Task: estimate the DFT-r2SCAN result for Ti6AlBi (Amm2).
Answer: number of electrons in occupied 3d states per Ti atom 3.0, EF-referenced center of mass of the occupied Ti 3d partial DOS -1.15 eV, number of electrons in occupied 3p states per Al atom 2.8, EF-referenced center of mass of the occupied Al 3p partial DOS -2.17 eV, number of electrons in occupied 6s states per Bi atom 1.6 and EF-referenced center of mass of the occupied Bi 6s partial DOS -12.21 eV

Task: estimate the DFT-r2SCAN result for Sc3Zr2Cu3 (Immm).
Answer: number of electrons in occupied 3d states per Sc atom 1.9, EF-referenced center of mass of the occupied Sc 3d partial DOS -1.75 eV, number of electrons in occupied 4d states per Zr atom 3.3, EF-referenced center of mass of the occupied Zr 4d partial DOS -1.53 eV, number of electrons in occupied 3d states per Cu atom 9.7 and EF-referenced center of mass of the occupied Cu 3d partial DOS -3.31 eV